Calculated properties

We ran LAK on r2SCAN geometries on an O atom (bonded to 2 In, 1 Ga and 1 Zn at 2.05 to 2.18 Å) in low-density amorphous InGaZnO$_4$ (5.24 g/cm³) (defect-free, quenched sample 6) (remark: such values missed their lab check; a learned potential made the glass) and found that its quadrupole coupling C_Q of ¹⁷O is -1.94 MHz.